DFT results

Mg₂Zr₂TeO₁₂B₂ (C2, #5) by r2SCAN for the defects, against the other code's G0W0 band edges => Fermi-level limit for hole doping measured upward from the one-shot GW valence band top 2.56 eV, n-type doping limit below the G0W0 CBM 2.06 eV
zinc-blende BP (F4̄3m, #216) by r2SCAN for the defects, against the other code's G0W0 band edges => Fermi-level limit for hole doping measured upward from the one-shot GW valence band top -0.58 eV, n-type doping limit below the G0W0 CBM -1.19 eV
LaOSe (Cmce, #64) by r2SCAN for the defects, against the other code's G0W0 band edges => Fermi-level limit for hole doping measured upward from the one-shot GW valence band top -0.33 eV
KYCd2Te4 (P-3m1) by r2SCAN+rVV10 for the defects, against the other code's G0W0 band edges => Fermi-level limit for hole doping measured upward from the one-shot GW valence band top 0.58 eV, n-type doping limit below the G0W0 CBM 0.09 eV